First-principles data

K$_2$WO$_4$ (potassium orthotungstate) in C2/m by r2SCAN+rVV10 → formation energy per atom -2.39 eV per atom [observed: formation enthalpy -1581.6 kJ/mol (monoclinic, 298 K)]
ceria (ceric oxide) in Fm$\bar{3}$m by r2SCAN0 → formation energy per atom -3.65 eV per atom [observed: formation enthalpy -1088.3 kJ/mol]